Computed values

ωB97X-D3(BJ) gives gaseous Si(GeH3)Cl3⁺ (doublet, cation of: trichloro(germyl)silane) a net Hirshfeld charge on the Si atom of 0.38 e, a Hirshfeld charge on the germyl ligand of 0.46 e, a net charge on each Cl atom from Hirshfeld population analysis of 0.05 e, a Hirshfeld spin on Si of 0.26, a Hirshfeld spin population on the germyl ligand of 0.45 and a Hirshfeld atomic spin population of each Cl of 0.10. HSE06 (relaxed in HSE06) gives substitutional N on the O site in amorphous In-Ga-O (In:Ga = 1:1) (O site, originally CN = 3 with r(O–Ga) = 1.85, 1.88, 2.04 Å, EC − EF = 0, w.r.t. ½N2 and ½O2) (remark: a learned potential made the glass; not checked against measurements, and a related check on crystals missed; one site in one model) a formation energy of the defect in the +1 charge state of 4.74 eV, a formation energy of the defect in the 0 charge state of 4.57 eV and a formation energy of the defect in the -1 charge state of 3.77 eV. HSE06 on r2SCAN geometries gives an O atom (bonded to 3 In and 1 Zn; 3.24 Å from the defect) at interstitial H (charge +1; as a hydroxyl; nearest metals Zn at 2.6 Å, In at 2.6 Å, In at 2.6 Å, Zn at 3.0 Å and Ga at 3.0 Å) in amorphous In-Ga-Zn-O (In:Ga:Zn = 2:1:1) (remark: such values missed their lab check; a learned potential made the glass) a C_Q(¹⁷O) of -2.08 MHz. DD-PBE0 on HSE06 geometries predicts that the Se(Si)-V(Si) complex in diamond cubic Si (charge 0, spin 1, about C3v symmetry, nucleus: Si with 4 Si at 2.36 to 2.37 Å, 3.99 Å from the atom with the most spin, mean of 6 alike) (remark: the ground state is unsure; the isotropic part lacks core polarization) has an isotropic HFCC of ²⁹Si of -11.3 MHz and an axial component b of the ²⁹Si hyperfine tensor (A∥ = a + 2b) of -1.99 MHz. RPBE//r2SCAN+rVV10 predicts that the reaction Te (adatom) + Ge (top layer) → Te (top layer) + Ge (adatom) (an adatom's exchange into the top layer) on clean Si(001)-2×1, with its top layer of Ge (2.36 nm² cell) (remark: not checked against measurements) has an energy of the products relative to the reactants of -0.29 eV. r2SCAN+rVV10 predicts that one H2 molecule in OSG (SiCOH) with one methyl group per Si atom (modeled as Si22C22O33H66) (at rest in the lowest-energy site of one cell, centered 2.46 Å from the nearest atom of the pristine glass, shortest H–H contact 2.63 Å) (remark: the glass is a bond-switching model) has a rigid-host harmonic ω_max of the guest of 4350 cm-1, a harmonic vibrational frequency of the guest's 2nd highest mode with the glass atoms frozen of 310 cm-1, a 3rd highest harmonic frequency from the guest-only partial Hessian of 260 cm-1, a 4th highest harmonic frequency from the guest-only partial Hessian of 240 cm-1 and a 5th highest harmonic frequency from the guest-only partial Hessian of 170 cm-1. r2SCAN predicts that the C(O)-H(i) complex in α-Al2O3 (charge +1, C1 symmetry, local vibrational mode: the 3rd highest of 3, a bend or wag of H across its bond to C) has a proportion of the vibrational mode's kinetic energy localised on the hydrogen of the defect of 0.88, a proportion of the vibrational mode's kinetic energy localised on the carbon of the defect of 0.05, a fraction of the mode's kinetic energy on one O atom 1.71 Å from the defect C atom of 0.04 and a vibration angle of the defect's H atom with respect to the c-axis of 36 degrees. HSE06 ΔSCF on r2SCAN+rVV10 geometries predicts that a Si atom (in H9NSi3; bonded to 3 H and N) of reacted trisilylamine (rearranged) on pristine MgO (100) facet (adsorbed at an areal density of 0.71/nm²) (remark: its lab check passed, but had no case like this; other products may be lower) has a binding energy Eb of the silicon 2p3/2 level with respect to the vacuum level of the surface without adsorbates (calibrated to one measured line) of 105.08 eV. harmonic transition-state theory on r2SCAN+rVV10//rev-vdW-DF2 predicts that the reaction Ru(chd)(CO)3* → Ru(cyclo[CH2CHCHCHCHCH])(CO)3* + H* on Ru(0001) precovered with 10.1 O per nm² (1.59 nm² cell, chd: 1,3-cyclohexadiene) (remark: the same calculation in rev-vdW-DF2 missed its lab check on clean surfaces' barriers) has a log₁₀ of the forward rate constant kf (s⁻¹) at 200 °C of -2.4, a log₁₀ of the forward rate constant kf (s⁻¹) at 300 °C of 1.0, a log₁₀ of the forward rate constant kf (s⁻¹) at 400 °C of 3.4, a log10 of the backward rate constant in site⁻¹ s⁻¹ at 300 °C and unit coverages of 1.3 and a log10 γ (reaction probability per gas-phase collision with the surface, no blocking by the layer, 300 °C) of -0.4. optB88-vdW on rev-vdW-DF2 geometries gives an ordered monolayer of the alcohol C12H26O (R-OH → RO* + ½ H2, R = dodecyl) on bare (111)-oriented copper surface (packing density 4.55 molecules/nm², 1 per supercell) (remark: not checked against measurements; noisy by about 0.05 eV) a substrate workfunction (WF) before SAM deposition of 5.06 eV. r2SCAN predicts that an O atom (bonded to 3 In and 1 Ga; 3.07 Å from the defect) at interstitial H (charge -1; as a hydroxyl; nearest metals Zn at 2.5 Å, In at 2.6 Å, Ga at 2.6 Å, Zn at 2.6 Å and Zn at 2.7 Å) in amorphous In-Ga-Zn-O (In:Ga:Zn = 2:1:2) (remark: such values missed their lab check; a learned potential made the glass; it may ionize in a larger cell; metals trap two of the electrons, and in HSE06 such forms are almost never as stable as charge +1) has a C_Q(¹⁷O) of -4.65 MHz and an EFG asymmetry parameter η of 0.14. HSE06 predicts that V_O defect in amorphous Ga-Zn oxide, Ga/Zn = 2/1 (sample #7 (168 atoms), Fermi level at the CBM, relative to ½O2) (remark: a learned potential made the glass; not checked against measurements) has a formation energy E^f[X^q] of the lowest-energy site, q = 0 of 2.92 eV. RPBE//rev-vdW-DF2 predicts that SiH2Cl* -> SiH2* + Cl* on RhSi(011) with the MnP structure, Si-terminated, in the b < a < c setting (remark: not checked against measurements) has an energy change of the surface reaction, each species adsorbed on its own of -0.21 eV. harmonic transition-state theory on RPBE//rev-vdW-DF2 predicts that the reaction CH3N(CH)CH2CN(CH3)CH3* → CH3N(CH)CH2CN(CH2)CH3* + H* on Co(0001) has a log₁₀ of the forward rate constant kf (s⁻¹) at 200 °C of 3.4, a log₁₀ of the forward rate constant kf (s⁻¹) at 300 °C of 5.1, a log₁₀ of the forward rate constant kf (s⁻¹) at 400 °C of 6.3 and a log10 of the backward rate constant in site⁻¹ s⁻¹ at 300 °C and unit coverages of 5.4. optB88-vdW//rev-vdW-DF2 gives loss of one H atom from adsorbed CH3C(CH2)CH3 to the surface, forming CH3C(CH2)CH2* and H*, on Si-terminated MoSi2(112) in the tetragonal phase (remark: the same calculation in rev-vdW-DF2 missed its lab check) a barrier height from the adsorbed reactant to the transition state of 0.70 eV and an ETS − E(gas-phase reactant) of -0.49 eV. vdW-DF2 gives SiMe3(NHSiMe3) adsorbed on W(110), with half a layer of O in threefold hollows (2×1) (0.88 intact molecules per nm²) (remark: not checked against measurements) an energy of adsorption, negative when adsorption is favorable of -0.69 eV. RPBE predicts that an O vacancy near the interface of amorphous SiO2 on amorphous InGaZnO4 (model 2) (3.4 Å into the amorphous InGaZnO4 from interface 2, total charge 0, reaction: the O vacancy + H2 → 2 H on its cations) (remark: one path at one site in one model; not checked against measurements) has an initial-state energy on the reaction path, measured from the bare neutral site and isolated H2 of 1.00 eV, a TS energy referenced to the separated reactants, neutral site and gas-phase H2 of 1.87 eV and a final-state energy on the reaction path, measured from the unreacted neutral site and isolated H2 of 1.17 eV. transition-state theory on r2SCAN+rVV10 predicts that the reaction PH3(g) → PH2* + H* (dissociative adsorption; PH2 goes to the Si atom and H to the As atom) at the two atoms of one dimer (bare Si and bare As) on clean Si(001)-2×1 (2.36 nm² cell) (remark: this method missed its lab check on barriers; a higher saddle may lie on the way) has a base-10 logarithm of the per-site rate (s⁻¹, per free site) of barrier crossing from the gas at 1 Torr and 400 °C of 2.0, a base-10 logarithm of the per-site rate (s⁻¹, per free site) of barrier crossing from the gas at 1 Torr and 600 °C of 2.1, a base-10 logarithm of the per-site rate (s⁻¹, per free site) of barrier crossing from the gas at 1 Torr and 800 °C of 2.3 and a base-10 logarithm of the per-site rate (s⁻¹, per free site) of barrier crossing from the gas at 1 Torr and 1000 °C of 2.4. HSE06 on r2SCAN geometries gives an extra Mo atom in amorphous La2O3 (charge +2, Fermi level at mid-gap, mean over cells' lowest sites) (remark: not checked against measurements; a learned potential made the glass; charge or spin leaves the guest in some cells; the glass settled further in some cells; this method may prefer other sites) a dissolution energy with respect to a free Mo atom of -4.18 eV. G0W0 from r2SCAN + r2SCAN relaxation energies gives interstitial C in ceria (CeO2) (Fm-3m) (remark: r2SCAN misplaces the host's 4f levels; a lower state may be missing; the host's gap may be too narrow; the carriers probably lie mostly on the host's atoms; a doubtful quasiparticle; not converged with the cell's size; not checked against measurements) an E(4+/3+) - E_VBM of 2.66 eV. LDA gives single-layer In2Se3 (α-In2Se3 prototype) (-2% equibiaxial strain, relaxation seeded with a polar structure, top/bottom metal coordination 6/4) (remark: not checked against measurements; another form is lower than the polar one) an in-plane lattice constant of 3.905 Å, a thickness measured from the bottom atomic plane to the top atomic plane of 6.81 Å, a height of the middle anion above the metals' mean of 0.411 Å, an out-of-plane 2D polarisation (positive upwards) of -11.34 pC/m, a voltage of the top-side vacuum with respect to the bottom-side vacuum of -1.281 V and a mean in-plane 2D stress (positive if tensile) of -2.18 N/m. r2SCAN+rVV10//PBE0-D3(BJ) gives the gas-phase reaction Al(Me-amd)(C2H5)2 → Al(Me-amd)(C2H5) + C2H5 (Me-amd: N,N'-dimethylacetamidinate) (remark: not checked against measurements) a heat of reaction, ΔH, at 298 K of 300.9 kJ/mol. r2SCAN+rVV10 predicts that beryllium-doped tetragonal Hf0.5Zr0.5O2 (space group P42/nmc) with Be on 3.12% of its cation sites and compensating vacancies on 1.56% of its O sites (polar-phase (001) in-plane lattice, ε∥ = +2%, this phase in its lowest-energy epitaxial orientation, single quasirandom Zr16Hf15BeO63 supercell) (remark: the tetragonal cell is distorted, and is tetragonal only on average) has a mass density of 7.749 g cm⁻³ and an effective frequency of the polar lattice vibrations of 235 cm-1. rev-vdW-DF2//r2SCAN+rVV10 gives the reaction Ru(tmm)(CO)3 → Ru(tmm)(CO)2* + CO (Ru(tmm)(CO)3 = tricarbonyl(trimethylenemethane)ruthenium) at a full inhibitor layer of benzenethiol (bound by PhSH + NH2* → C6H5S* + NH3; 3.4 per nm²), less one molecule per cell, on a-Si3N4 with an areal density of 4.3 per nm² for NH2 and 4.3 per nm² for NH (1.16 nm² surface unit cell) (remark: not checked against measurements; an unconfirmed saddle; its edge-sharing tetrahedra may be unusually reactive; one patch of a glass that a learned potential made; the slab has a lower form) a ΔETS (vs. separated reactants) of 1.70 eV, a transition-state energy relative to the adsorbed state of 2.16 eV and a change in transition-state energy due to the inhibitor (inhibited − uninhibited, most favorable site on each) of 0.72 eV. LDA gives tetragonal (P42/nmc) Hf0.5Zr0.5O2 with Al on 3.12% of the cation sites and F on 1.56% of the anion sites (stress-free, one quasi-random Zr16Hf15AlO63F cell) (remark: not checked against measurements) a shortest lattice parameter of the pseudocubic cell of 5.014 Å, an intermediate pseudo-cubic cell parameter of 5.016 Å and a length of the longest pseudocubic cell edge of 5.103 Å. r2SCAN+rVV10//rev-vdW-DF2 predicts that the reaction Ir(EtCp)(chd)* → Ir(EtCp)* + chd* on Ir(211) precovered with 1.6 (EtCp) per nm² (1.82 nm² cell, chd: 1,3-cyclohexadiene) (remark: the same calculation in rev-vdW-DF2 missed its lab check on clean surfaces' barriers; it binds differently on the clean surface; the clean surface's value is doubtful) has a TS energy shift, covered minus clean surface, gas-referenced of 1.98 eV. HSE06 on r2SCAN geometries gives an In atom (neighbours O at 2.07, 2.13, 2.15, 2.23 and 2.24 Å; nearest metal Zn at 3.03 Å; 2.29 Å from the defect) at an O vacancy (charge +1; the missing O was bonded to 3 In; nearest metals In at 1.8 Å, In at 2.3 Å, In at 3.4 Å, In at 3.6 Å and In at 3.7 Å) in amorphous In-Zn-O with In:Zn = 2:1 (remark: a learned potential made the glass; it may ionize in a larger cell; this form is never the stable one in HSE06) a s-orbital spin population in the atom's PAW sphere of 0.026 electrons, a p contribution to the atom's net spin in its projector augmented-wave (PAW) sphere of 0.026 electrons and a l = 2 spin population in the atom's PAW augmentation sphere of 0.011 electrons. scalar-relativistic r2SCAN predicts that the isolated neutral Be–S diatomic system (lowest electronic state found, unrestricted calculation) has a total spin squared ⟨S²⟩ at an interatomic distance of 1.3 Å of 0.00, a total spin squared ⟨S²⟩ at an interatomic distance of 1.4 Å of 0.00 and a total spin squared ⟨S²⟩ at an interatomic distance of 1.5 Å of 0.00. r2SCAN+rVV10 predicts that a vacuum-separated Hf0.5Zr0.5O2 (010) slab containing 6 cation planes and constructed from the non-centrosymmetric orthorhombic structure (space group Pca2_1) (unpassivated surfaces, -1.5% equibiaxial strain, polar direction c, Hf and Zr ordered in alternate layers) (remark: not checked against measurements) has an effective coordination number in cation layer 1 from the surface, averaged over both faces of 5.5, an effective coordination number in cation layer 2 from the surface, averaged over both faces of 6.9 and an effective coordination number in cation layer 3 from the surface, averaged over both faces of 6.9. HSE06+rVV10 on r2SCAN+rVV10 geometries gives isolated Cs atom on substrate-free 1H-MoS2 single layer with a same-side S vacancy pair on nearest-neighbour sites of the upper face (remark: not checked against measurements) a penetration barrier from above, relative to the landing site of 10.91 eV and a through-layer migration barrier for an atom landing on the lower face, relative to its landing site of 10.57 eV. r2SCAN-D4//ωB97X-D3(BJ) predicts that gaseous Ni(CO)3(CNMe) (name: tricarbonyl(methyl isocyanide)nickel) (remark: not checked against measurements; the double hybrid and the other functionals disagree; the ion is at best metastable) has an anion VDE of 1.32 eV. r2SCAN+rVV10 predicts that the reaction Si-CH3 + H2 → Si-H + CH4 of one molecule with one Si-CH3 bond in a-SiC:H with 42 at.% H (modeled as Si40C44H60) (at one 1.86 Å bond picked as typical, with the attacked Si bonded to 4 C, and the leaving C to 3 H and 1 Si at angles of 107°, 113° and 114° to the bond, with the molecule beside it, before it reacts) (remark: the glass is a bond-switching model) has a Bader atomic charge Q of the attacked silicon centre of 2.75 e, a partial charge (Bader) on the leaving C of -0.72 e, a Bader charge on the attacking H atom of the molecule of 0.00 e and a Bader charge of the transferred hydrogen of -0.01 e.